DFT results

crystal & symmetry & case & functional & remark & result \\
\hline
RbHg2InTe4 & I222 & - & GGA-PBEsol & - & lowest optical phonon at the zone centre (negative if imaginary) 20.26 cm⁻¹ \\
Ni3In & Pm-3m & spins ferromagnetic & r2SCAN meta-GGA & - & density of states within about 0.4 eV of the Fermi level 0.751 states/eV per atom; spin polarisation near the Fermi level -52.33 %; largest spin moment on one atom 0.337 μB \\
Ba3Li3CdAu4 & Cm & - & GGA-PBEsol & - & density of states within about 0.4 eV of the Fermi level 0.510 states/eV per atom \\
PtCo3Al4 & Im-3m & - & HSE06 hybrid DFT & doubtful; without LO-TO splitting & highest zone-center phonon frequency 370 cm-1 \\
HfZr2Pt4Ge4 & Immm & pressurized to 6 GPa & PET-OMat-S (machine-learned potential) & - & volume 16.9 Å³/atom \\
Rb2AgAuCl5F & Fmm2 & - & ωB97X & - & calculated smallest direct gap 6.345 eV \\
TiPtGe & P4/nmm & - & PBEsol+DMFT & - & calculated band gap 0.00 eV \\
RbCuZnS2 & Cmme & - & PET-OMAD-S (machine-learned potential) & - & volume 22.4 Å³/atom \\
ordered CuGa0.5Al0.5O2 & P-3m1 & biaxial ε_∥ = +0.8%, (0001) plane & revTPSS & - & volume 10.7 Å³/atom \\
CsRbRhCl4Br2 & I-4m2 & - & PBEsol+SOC & - & calculated band gap 0.00 eV \\
MgCdHgSe3 & C222_1 & - & r2SCAN meta-GGA & - & bulk modulus 50 GPa \\
CdI2-type HfSe2 & - & uniaxial [0001] strain of -1.5% & MN12-SX & - & mean electron effective mass 0.52 m_e \\
MnFe5GeGa & Amm2 & uniaxial [010] strain of +1% & GGA-PBEsol & - & calculated band gap 0.00 eV \\
Al3BNAs3 & Cm & - & MS0 & doubtful: it includes the strain energy of another functional's geometry & formation energy -0.35 eV/atom \\
NaGaCl3Br & Cm & - & r2SCAN meta-GGA & doubtful & hole mass (harmonic mean over directions) 2.094 m_e \\
double perovskite Sr2AlTaO6 & Fm-3m & uniaxial [110] strain of -1% & TPSSh & - & calculated band gap 4.53 eV \\